Rb3NaAu2Sb2 in Pm, on the lattice of K3NaAu2Sb2
functional: v2-sregTM
electron effective mass: 0.32 electron masses

ordered Sn0.5Si2.5C in Pmm2, No. 25, +5.4% shear, axes [010] and [100]
functional: GFN1-xTB (tight binding)
remark: doubtful: it relaxed to a cell whose proportions differ from the given one's by over 8%
calculated band gap: 0.00 eV

beta-As2Te3 in R-3m, +0.75% biaxial strain in the (0001) plane
functional: HSE12
calculated band gap: 0.47 eV
lab value: unstrained As2Te3 (C2/m): band gap 1.0 eV (298 K)

BaB2PbO6 in R-3, No. 148
functional: SevenNet-0 (machine-learned potential)
remark: without LO-TO splitting
highest zone-center phonon: 1117 cm⁻¹